First-principles data

When Al₅Co₄Si (C2/m, No. 12) is calculated with derived from the RPA on the volume (on r2SCAN's orbitals), the density (RPA) is 4.91 g cm⁻³.
We ran derived from the RPA on the volume (on r2SCAN's orbitals) on Al2O3 (Pbcn) and found that its density (RPA) is 4.023 g cm⁻³. When Al2O3 (R-3c) is measured, the density is 3.98 g/cm³ (ceramic, sintered).
We ran derived from the RPA on the volume (on r2SCAN's orbitals) on KCuZnTe2 (I-4m2) and found that its density (RPA) is 5.189 g cm⁻³. Measurements on KCuZnTe2 (tetragonal, I4/mmm) find a density of 5.172 g/cm³ (X-ray density).
When Ru4Ir5 (I4/mmm) is calculated with derived from the RPA on the volume (on r2SCAN's orbitals), the density (RPA) is 18.00 g cm⁻³.